Simulation summary

* In2TiCl6 (C2/m): LDA (remark: doubtful) hole mass (harmonic mean over directions) 0.723 m_e